Crystal	Case	Theory	Remark	Result
gas-phase protolysis MoO2Cl2 + HN(CH3)2 → MoO2(N(CH3)2)Cl + HCl	-	ωB97M-V//ωB97X-D3(BJ)	this method missed its lab check on transition metals' reaction enthalpies	enthalpy change of the reaction at 298 K 8.5 kJ/mol; free enthalpy of reaction ΔrG at 100 °C and 1 bar 16.0 kJ/mol; free enthalpy of reaction ΔrG at 200 °C and 1 bar 18.2 kJ/mol; free enthalpy of reaction ΔrG at 300 °C and 1 bar 20.2 kJ/mol; free enthalpy of reaction ΔrG at 400 °C and 1 bar 22.2 kJ/mol
the gas-phase oxygen transfer RhCl(CO) + N2O → RhOCl(CO) + N2	-	CCSD(T)//ωB97X-D3(BJ)	the same calculation in ωB97M-V missed its lab check on transition metals' reaction enthalpies; a large T1 diagnostic	enthalpy change of the reaction at 298 K -160.1 kJ/mol
the gas-phase abstraction Ru(chd)(CO)3 + OH → Ru(cyclo[CH2CHCHCHCHCH])(CO)3 + H2O	chd: 1,3-cyclohexadiene	ωB97M-V//ωB97X-D3(BJ)	this method missed its lab check on transition metals' reaction enthalpies	enthalpy change of the reaction at 298 K -124.6 kJ/mol; free enthalpy of reaction ΔrG at 100 °C and 1 bar -134.5 kJ/mol; free enthalpy of reaction ΔrG at 200 °C and 1 bar -137.2 kJ/mol; free enthalpy of reaction ΔrG at 300 °C and 1 bar -139.8 kJ/mol; free enthalpy of reaction ΔrG at 400 °C and 1 bar -142.5 kJ/mol
gas-phase reaction CoI2 + SiH4 → CoHI + SiH3I	-	r2SCAN-D4//PBE0-D3(BJ)	not checked against measurements; spin-orbit coupling is treated only roughly	reaction enthalpy ΔHr at T = 298 K 117.8 kJ/mol
gas-phase reaction MoCl4 + H2 → MoHCl3 + HCl	-	ωB97M(2)//PBE0-D3(BJ)	not checked against measurements	reaction enthalpy ΔHr at T = 298 K 97.4 kJ/mol
the gas-phase reaction Al(acac)3 + NH3 → Al(NH2)(acac)2 + Hacac	acac: acetylacetonato	ωB97M(2)//PBE0-D3(BJ)	not checked against measurements	reaction enthalpy ΔHr at T = 298 K 132.7 kJ/mol
gas-phase reaction Pt(acac)2 → Pt(CH3C(O)CHCO)(acac) + CH3	acac: acetylacetonate	PBE0-D3(BJ)	not checked against measurements	reaction enthalpy ΔrH at T = 298 K 320.7 kJ/mol; reaction entropy ΔS at T = 298 K and p = 1 bar 186 J/(mol K)
formation of RuH(C6H6)(CH3O) from Ru(C6H6) and CH3OH by gas-phase oxidative addition	-	ωB97M-V//ωB97X-D3(BJ) (ωB97X-V for some structures)	this method missed its lab check on transition metals' reaction enthalpies	enthalpy change of the reaction at 298 K -143.6 kJ/mol; free enthalpy of reaction ΔrG at 100 °C and 1 bar -80.6 kJ/mol; free enthalpy of reaction ΔrG at 200 °C and 1 bar -63.1 kJ/mol; free enthalpy of reaction ΔrG at 300 °C and 1 bar -45.8 kJ/mol; free enthalpy of reaction ΔrG at 400 °C and 1 bar -28.5 kJ/mol
gas-phase ligand exchange Rh(Me-amd)(CO)2 + BH3 → RhH(CO)2 + BH2N(C(CH3)(NCH3))(CH3)	Me-amd: N,N'-dimethylacetamidinate	PBE0-D3(BJ)//ωB97X-D3(BJ)	not checked against measurements	enthalpy change of the reaction at 298 K -25.1 kJ/mol
gas-phase ligand-exchange reaction SiH3N(CH3)2 + AlI3 → SiH2IN(CH3)2 + AlHI2	-	PW6B95-D3(BJ)//ωB97X-D3(BJ)	not checked against measurements	enthalpy change of the reaction at 298 K 40.9 kJ/mol
gas-phase reaction CH3CHCCCH2 → CH2CCCH + CH3	-	CCSD(T)//PBE0-D3(BJ)	not checked against measurements	reaction enthalpy ΔrH at T = 298 K 348.2 kJ/mol
gas-phase reaction Si(CH3)2(N(CH3)2)2 + cyclo[CH2SiH2CH2SiH2] → Si(CH3)2(N(CH3)2)(CH2SiH2CH2SiH2N(CH3)2)	second reactant: a molecular model of a carbosilane ring of two Si; surface modeled: a low-k organosilicate	ωB97M-V//ωB97X-D3(BJ)	not checked against measurements	enthalpy change of the reaction at 298 K -86.1 kJ/mol; free enthalpy of reaction ΔrG at 100 °C and 1 bar -22.7 kJ/mol; free enthalpy of reaction ΔrG at 200 °C and 1 bar -4.9 kJ/mol; free enthalpy of reaction ΔrG at 300 °C and 1 bar 12.9 kJ/mol; free enthalpy of reaction ΔrG at 400 °C and 1 bar 30.7 kJ/mol
gas-phase reaction Al(Me-amd)Cl2 → AlCl2 + Me-amd	Me-amd: N,N'-dimethylacetamidinate	CCSD(T)//PBE0-D3(BJ)	not checked against measurements; the program warned about an electronic state	reaction enthalpy ΔrH at T = 298 K 536.3 kJ/mol
Br + SiH4 → HBr + SiH3 (abstraction, gas phase)	-	ωB97M-V//ωB97X-D3(BJ)	-	enthalpy change of the reaction at 298 K 28.9 kJ/mol; free enthalpy of reaction ΔrG at 100 °C and 1 bar 15.4 kJ/mol; free enthalpy of reaction ΔrG at 200 °C and 1 bar 11.7 kJ/mol; free enthalpy of reaction ΔrG at 300 °C and 1 bar 7.9 kJ/mol; free enthalpy of reaction ΔrG at 400 °C and 1 bar 4.2 kJ/mol
gas-phase reaction AlCl2(NHtBu) → AlCl2(NH2) + Me2C=CH2	-	CCSD(T)//PBE0-D3(BJ)	not checked against measurements	reaction enthalpy ΔHr at T = 298 K 57.9 kJ/mol
gas-phase reaction SiHCl3 + NH3 → SiCl3(NH2) + H2	-	PBE0-D3(BJ)	-	reaction enthalpy ΔHr at T = 298 K -54.8 kJ/mol; reaction entropy ΔSr (298 K, 1 bar) -18 J/(mol K)
reaction of AlH(CH3)2 with N2H4 to form AlH(NH2NH)(CH3) and CH4 in the gas phase	-	PBE0-D3(BJ)//ωB97X-D3(BJ)	-	enthalpy change of the reaction at 298 K -101.2 kJ/mol
gas-phase reaction AsH2(tBu) + HF → AsH2F + isobutane	-	r2SCAN-D4//PBE0-D3(BJ)	-	reaction enthalpy ΔHr at T = 298 K -20.9 kJ/mol
gas-phase reaction between MoO2Br2 and N2H4 yielding the addition product MoO(NH2NH)(OH)Br2	-	ωB97M-V//ωB97X-D3(BJ)	not checked against measurements	enthalpy change of the reaction at 298 K -46.7 kJ/mol; free enthalpy of reaction ΔrG at 100 °C and 1 bar 18.9 kJ/mol; free enthalpy of reaction ΔrG at 200 °C and 1 bar 36.3 kJ/mol; free enthalpy of reaction ΔrG at 300 °C and 1 bar 53.3 kJ/mol; free enthalpy of reaction ΔrG at 400 °C and 1 bar 70.0 kJ/mol
gas-phase reaction Mo(O)Et4 → Mo(O)HEt3 + C2H4	-	r2SCAN-D4//PBE0-D3(BJ)	not checked against measurements	reaction enthalpy ΔHr at T = 298 K 86.6 kJ/mol
gas-phase reaction Sc(acac)3 → Sc(CH3C(O)CHCO)(acac)2 + CH3	acac: acetylacetonate	optB88-vdW//PBE0-D3(BJ)	not checked against measurements	reaction enthalpy ΔrH at T = 298 K 366.2 kJ/mol
gas-phase reaction ScCl3 + H2O → ScCl2(OH) + HCl	-	PBE0-D3(BJ)	not checked against measurements	reaction enthalpy ΔHr at T = 298 K 29.3 kJ/mol; reaction entropy ΔSr (298 K, 1 bar) 11 J/(mol K)
gas-phase reaction between WO2Cl2 and NH3 yielding the addition product WO(NH2)(OH)Cl2	-	ωB97M-V//ωB97X-D3(BJ)	not checked against measurements	enthalpy change of the reaction at 298 K -11.9 kJ/mol; free enthalpy of reaction ΔrG at 100 °C and 1 bar 40.3 kJ/mol; free enthalpy of reaction ΔrG at 200 °C and 1 bar 54.3 kJ/mol; free enthalpy of reaction ΔrG at 300 °C and 1 bar 68.0 kJ/mol; free enthalpy of reaction ΔrG at 400 °C and 1 bar 81.5 kJ/mol
gas-phase reaction RuO4 + SiF(OSiH3)3 → RuO3(OSi(OSiH3)3)F	second reactant: a molecular model of a fluoride; surface modeled: silica	r2SCAN-D4//ωB97X-D3(BJ)	not checked against measurements; a species has a lower, rearranged form	enthalpy change of the reaction at 298 K 130.8 kJ/mol
the gas-phase addition MoO2I2 + H2O → MoO(OH)2I2	-	PBE0-D3(BJ)//ωB97X-D3(BJ)	not checked against measurements	enthalpy change of the reaction at 298 K -0.8 kJ/mol
gas-phase reaction Al(Me-amd)I2 → Al(CH3NC(CH3)NCH2)I2 + H	Me-amd: N,N'-dimethylacetamidinate	RPBE//PBE0-D3(BJ)	not checked against measurements	reaction enthalpy ΔrH at T = 298 K 336.9 kJ/mol
gas-phase reaction ZrCpCl3 → ZrCl3 + Cp	-	r2SCAN-D4//PBE0-D3(BJ)	not checked against measurements	reaction enthalpy ΔrH at T = 298 K 395.3 kJ/mol
the gas-phase reaction cyclo[C(CH2CH3)(SiI3)CHCHCHCH] → EtCp + SiI3	-	r2SCAN+rVV10//PBE0-D3(BJ)	not checked against measurements	reaction enthalpy ΔrH at T = 298 K 232.0 kJ/mol
gas-phase reaction Ga(NEt2) → Ga(NHEt) + C2H4	-	PBE0-D3(BJ)	not checked against measurements	reaction enthalpy ΔHr at T = 298 K 93.6 kJ/mol; reaction entropy ΔSr (298 K, 1 bar) 178 J/(mol K)
gas-phase silylation MoH2Cp2 + SiH4 → MoH(SiH3)Cp2 + H2	-	ωB97M-V//ωB97X-D3(BJ)	not checked against measurements	enthalpy change of the reaction at 298 K -26.5 kJ/mol; free enthalpy of reaction ΔrG at 100 °C and 1 bar -16.4 kJ/mol; free enthalpy of reaction ΔrG at 200 °C and 1 bar -14.0 kJ/mol; free enthalpy of reaction ΔrG at 300 °C and 1 bar -11.9 kJ/mol; free enthalpy of reaction ΔrG at 400 °C and 1 bar -10.1 kJ/mol
gas-phase reaction Al(Me-amd)(CH3)2 → Al(CH3NC(CH3)NCH2)(CH3)2 + H	Me-amd: N,N'-dimethylacetamidinate	optB88-vdW//PBE0-D3(BJ)	not checked against measurements	reaction enthalpy ΔrH at T = 298 K 346.9 kJ/mol
gas-phase reaction cyclo[CH2CH2CH2CH2CHCH] → cyclo[CCHCH2CH2CH2CH] + H2	-	PBE0-D3(BJ)	not checked against measurements	reaction enthalpy ΔrH at T = 298 K 307.6 kJ/mol; reaction entropy ΔS at T = 298 K and p = 1 bar 135 J/(mol K)